diamond-cubic germanium, Ru_Ge center, at the measured lattice, charge -1, spin 1/2, about C3v symmetry, nucleus: Ge with 4 Ge at 2.44 to 2.45 Å, 7.94 Å from the atom with the most spin, mean of 3 alike | PBEsol on HSE06 geometries (remark: sensitive to the k-mesh; rough, as it's sensitive to the k-mesh; the isotropic part lacks core polarization) | a_iso(⁷³Ge) -15.7 MHz | anisotropic ⁷³Ge hyperfine coupling constant b (A∥ = a + 2b) -0.25 MHz
reaction MoCp(CO)2(NO)* → Mo(CO)2(NO)* + (Cp)* on Mo(110) precovered with 6.8 O per nm², supercell area of 1.75 nm² | harmonic transition-state theory on optB88-vdW//rev-vdW-DF2 (remark: the same calculation in rev-vdW-DF2 missed its lab check on clean surfaces' barriers; DFT didn't follow the whole path; the saddle is mainly another motion than the bond's breaking; may be too fast, as any rise to the separated fragments isn't counted) | base-10 logarithm of the reaction probability per incident gas molecule at 300 °C, if not blocked by the layer 0.0
hexagonal titanium diboride (TiB2) in P6/mmm, #191, Cl_i migration, along [001], the slowest diffusion direction | r2SCAN + harmonic transition-state theory (remark: not checked against measurements; the barrier for three-dimensional diffusion is at rougher settings; one hop wasn't confirmed by a DFT saddle, so a barrier may be higher; most of the impurity would be trapped at vacancies, so a measured diffusivity would be lower) | log₁₀ D (D in m²/s) at 100 °C -35.0 | log₁₀ D (D in m²/s) at 400 °C -22.1 | log₁₀ D (D in m²/s) at 800 °C -16.2 | diffusion activation energy Q (from the slope of the Arrhenius plot at 400 °C) 2.14 eV | log₁₀ of the diffusivity prefactor in m²/s at 400 °C -6.1
m-HfO2(010) clad between Pt(111) electrode layers, interstitial F (1.9 Å into the monoclinic HfO2(010) from the electrode's outer plane; nearest its centre are F at 0.0 Å, Hf at 2.1 Å and Hf at 2.1 Å) in a stack | PBEsol on r2SCAN geometries (remark: atoms' shifts narrowly missed their lab check; one small model of the interface) | defect-induced initial-state Pt 4f core-level shift for one atom 3.5 Å from the defect center -0.05 eV | defect-induced initial-state Hf 4f core-level shift for one atom 3.5 Å from the defect center -0.08 eV | defect-induced initial-state O 1s core-level shift for one atom 3.6 Å from the defect center 0.06 eV
amorphous multicomponent oxide with In, Ga and Zn cations in a mole ratio of 1:1:4, Zn atom (bonded to 5 O at 1.91 to 2.46 Å), undefected host, quenched structure no. 6 | LAK on r2SCAN geometries (remark: such values missed their lab check; a learned potential made the glass) | ⁶⁷Zn C_Q 21.4 MHz
adsorbed CH3O on Ru(0001) bearing 0.6 preadsorbed 4-isopropyltoluene (p-cymene) molecules per nm², 1.59 nm² cell, cymene: p-cymene | rev-vdW-DF2 (remark: this method missed its lab check on clean surfaces; the clean surface's cell may differ in width) | change in adsorption energy relative to the clean surface (positive = weaker binding) 0.08 eV
TiSi2O6 with an amorphous structure, one N2 molecule, lowest-energy site in one cell, centered 2.55 Å from the nearest atom of the pristine glass, shortest contact N–Ti 2.40 Å | r2SCAN+rVV10 (remark: not checked against measurements; a learned potential made the glass) | solution energy E_sol (gas-phase reference, negative = bound) -0.22 eV | zero-point correction to the dissolution energy 0.06 eV
(0001)-oriented hexagonal La2O3 with a hydroxylated surface carrying 10.0 OH sites per nm², Ta atom (in C12H29N3Ta; bonded to 3 N, and to 2 O of the surface) of the adsorbed product of the step O-H* + Ta(NtBu)(NEt2)3 → O-Ta(NtBu)(NEt2)2* + HNEt2, surface coverage 0.83 nm⁻² | HSE06 ΔSCF on r2SCAN+rVV10 geometries (remark: its lab check passed, but had no case like this; one of several forms of this termination; the surface is metastable, as it has a lower form; its calibration, in a metal, may not carry over; the product may have lower forms; a little less sure, as it converged slowly; less sure for a transition metal in a compound) | E_B(Ta 4f7/2) (adsorbate-free surface E_vac = 0, calibrated to one experimental line) 27.66 eV
amorphous In-Zn oxide (In:Zn = 1:1), Zn atom (bonded to 4 O; 3.80 Å from the defect) at an O vacancy holding one H (charge +1; as H on metal; the missing O was bonded to 1 In and 3 Zn; nearest metals In at 1.8 Å, Zn at 2.1 Å, Zn at 2.3 Å, Zn at 3.1 Å and Zn at 3.3 Å) | r²SCAN (remark: not checked against measurements; a learned potential made the glass; includes a lasting rearrangement of the glass; without the cell's charged background, about 0.2 eV higher per unit of positive charge; with the core hole its sign may differ) | initial-state Zn 1s core-level binding energy shift relative to the Zn average in the defect-free film 0.18 eV | initial-state zinc 1s core-electron binding energy minus that of the same atom without the defect 0.27 eV
amorphous Ga-Zn-O with Ga:Zn = 2:1, Zn atom (bonded to 5 O; 3.75 Å from the defect) at interstitial H (charge -1; as H on metal; nearest metals Ga at 1.7 Å, Ga at 1.8 Å, Zn at 2.7 Å, Zn at 3.0 Å and Ga at 3.1 Å) | r²SCAN (remark: such values missed their lab check; a learned potential made the glass; usually not the lowest form at this charge) | ⁶⁷Zn C_Q -12.6 MHz | asymmetry parameter of the nuclear quadrupole interaction 0.87
hydroxylated monoclinic ZrO2(-111), with 4.5 bridging OH per nm², surface Zr atom (bonded to 7 O, and to F of the adsorbate; 1.7 Å below the adsorbate-free surface's top heavy atom) beside intact adsorbed BF3, coverage 0.75 per nm² | r2SCAN on r2SCAN+rVV10 geometries (remark: a bond of the surface opens) | ground-state Bader charge of Zr 2.67 e | Bader atomic charge q(Zr) in the core-hole final state, hole charge counted 2.72 e
Cu-site W at the symmetric tilt grain boundary with (112) boundary plane and [1-10] tilt axis in θ-CuAl2, lowest-energy site, one solute atom per 0.83 nm² | r²SCAN | d_min(W-Al) at the W solute 2.55 Å | d_min(W-Cu) at the W solute 2.64 Å | net Bader charge of the W solute -3.07 e | atomic volume of the W solute (Voronoi) 14.6 Å³